First-principles data

compound & space group & functional & energy of mixing from Sn3GeO8 and Ti3GeO8 in the C2/m structure [meV/atom] \\
\hline
triclinic Sn2TiGeO8 & #2 & rigid-ion Morse (force field) & 0.025 \\